First-principles data

Compound, Space group, Functional, Computed band gap [eV]
rhombohedral ordered Cd0.8Hg0.2Se0.4Te0.6, #160, r2SCAN meta-GGA, 0.32